{"compound": "Au3Cu", "space_group": "Pm-3m, #221", "system": "+2% biaxial strain in the (110) plane", "method": "GGA-PBEsol", "strain-induced change in total energy [meV/atom]": 6.784, "half-trace of the in-plane stress tensor (compression negative) [GPa]": 3.984}